DFT results

* chalcostibite copper antimony disulphide, C$_{S}$ center (3-fold site), substituted fraction x = 1/16: DFT-r2SCAN energy of substitution 4.25 eV
* Zn7S4Te3 (R3m), I substituting for Te (site 1 of 3), 1 in 9: DFT-r2SCAN energy of substitution 1.33 eV